Simulation summary

r²SCAN run on Zr2InMg [P4/mmm, no. 123] finished: ρ(300 K) = 33.1 μΩ cm
PBEsol run on CaRhAg [Imma, no. 74] finished: ρ(300 K) = 36.4 μΩ cm